First-principles data

LAK on r²SCAN geometries gives an O atom (bonded to 2 In and 2 Zn; 3.37 Å from the defect) at an O vacancy (charge +2; the missing O was bonded to 1 In and 2 Zn; nearest metals Zn at 2.0 Å, In at 2.1 Å, Zn at 2.4 Å, Zn at 3.4 Å and Zn at 3.4 Å) in a-In-Zn-O (cation ratio In:Zn = 1:1) (remark: such values missed their lab check; a learned potential made the glass; includes a lasting rearrangement of the glass) a C_Q(¹⁷O) of -2.18 MHz. HSE06 ΔSCF on r²SCAN geometries predicts that Cr incorporated on the Zr sublattice (CrZr) in monoclinic ZrO₂ (charge +2, atom: O with 1 Cr at 1.74 Å and 3 Zr at 2.39 to 2.86 Å, 1.7 Å from the defect) (remark: such values missed their lab check; metastable, as the same atoms form a lower defect; the ground state's spin is unsure) has an O 1s BE shift referenced to the same crystallographic site in the pristine host of 0.89 eV and an O 1s core-level binding energy shift relative to the average over O sites in the perfect crystal of 1.14 eV. PW6B95-D3(BJ)//ωB97X-D3(BJ) gives the gas-phase ligand exchange (hfac)Rh(CO)₂ + H₂O₂ → Rh(OOH)(CO)₂ + hfacH (Hhfac: hexafluoroacetylacetone (enol), hfac: hexafluoroacetylacetonate) (remark: the same calculation in ωB97M-V missed its lab check on transition metals' reaction enthalpies) a heat of reaction ΔH at 298 K of 98.6 kJ/mol. CCSD(T)//ωB97X-D3(BJ) gives the gas-phase reaction of Co(CO)₃ with CH₃OH giving the oxidative-addition product CoH(CH₃O)(CO)₃ (remark: the same calculation in ωB97M-V missed its lab check on transition metals' reaction enthalpies; a large T1 diagnostic; the path may end in a higher isomer of the product) a heat of reaction ΔH at 298 K of 6.9 kJ/mol. harmonic transition-state theory on optB88-vdW//rev-vdW-DF2 gives HCOOH* → HCOO* + H* on Mo(321) already carrying 7.2 × 10¹⁴ Cl adatoms/cm² (A = 1.11 nm²) (remark: the same calculation in rev-vdW-DF2 missed its lab check on clean surfaces' barriers) a log10 of the reverse rate constant in s⁻¹ at 300 °C, per site at unit coverages of 4.3. r²SCAN+rVV10 predicts that a shorted capacitor of polar (Pca21) Hf0.5Zr0.5O2 (001) between O-ended RuO2(100) electrodes (8 cation planes thick, ordered alloy, rutile RuO2 strained to fit the film, abrupt single-domain model, polarization counted from cubic fluorite, with 1 O added for each outermost cation at its top interface, polarized toward the top interface, planes counted from the interface that the polarization points away from) (remark: not checked against measurements) has a layer-resolved out-of-plane cation–anion polar shift (cation layer 8) of 0.36 Å. r²SCAN with HSE06 band edges predicts that Pt incorporated on the Li sublattice (PtLi) in ferroelectric LiTaO₃ (remark: a further charge may be stable; the carriers may be the host's own; a charge may not be stable) has a highest stable charge state of 6 e. r²SCAN+rVV10 predicts that a shorted capacitor of polar (Pca21) Hf0.5Zr0.5O2 (111) between Pt(111) electrodes (6 cation planes thick, ordered alloy, fcc Pt strained to fit the film, abrupt single-domain model, polarization counted from cubic fluorite, with 1/2 O removed for each outermost cation at its top interface, polarized away from the top interface) (remark: not checked against measurements; an electrode reconstructed in the reference capacitor) has an n-type Schottky barrier shift at the top interface with respect to the stoichiometric case of -0.29 eV.